Computed values

ZrO2 [P42/nmc], (100) surface, 7.2 Å film / PET-OMat-S (machine-learned potential) / surface energy: 0.9 J/m²; vs experiment: ZrO2 (tetragonal, P42/nmc): mean surface energy 0.9 J/m² (powder, nanostructure, surface enthalpy, nanocrystalline, area from XRD crystallite size, oxide melt solution calorimetry)